Crystal	System	Method	Remark	Result
InGaZnO4 (amorphous, low density, 5.24 g/cm³)	O atom (of a hydroxyl; neighbours Zn at 1.90 Å (which has 4 O), In at 2.14 Å (5 O); H at 0.972 Å; 0.97 Å from the defect) at interstitial H (charge +1; as a hydroxyl; nearest metals Zn at 2.5 Å, In at 2.7 Å, Zn at 3.0 Å, Zn at 3.1 Å and Ga at 3.4 Å), 1 eV broadening, energy scale calibrated to ZnO's measured peak	r2SCAN with half a core hole	such values missed their lab check; a learned potential made the glass; includes a lasting rearrangement of the glass	onset of the O K-edge absorption (where the cross-section reaches 0.25 Mb) 533.45 eV; centroid of the O K-edge absorption (over 528 to 548 eV) 539.97 eV; peak energy of the O K-edge absorption (1st of 2 peaks) 538.5 eV; peak energy of the O K-edge absorption (2nd of 2 peaks) 544.8 eV
amorphous In-Ga-O with In:Ga = 2:1	O atom (of a hydroxyl; neighbours In at 2.18 Å (which has 6 O), Ga at 2.24 Å (6 O), In at 2.25 Å (6 O); H at 0.979 Å; 0.98 Å from the defect) at interstitial H (charge +1; as a hydroxyl; nearest metals Ga at 2.6 Å, In at 2.7 Å, In at 2.8 Å, In at 2.8 Å and Ga at 3.1 Å), 1 eV broadening, energy scale calibrated to ZnO's measured peak	LAK with a full core hole on r2SCAN geometries	such values missed their lab check; a learned potential made the glass	onset of the O K-edge absorption (where the cross-section reaches 0.25 Mb) 533.66 eV; centroid of the O K-edge absorption (over 528 to 548 eV) 539.27 eV; peak energy of the O K-edge absorption (the only peak) 536.6 eV